Calculated properties

Formula  Symmetry  Method  Enthalpy of formation [eV/atom]
CuCdHfSnO₆  #146  PBEsol  -1.84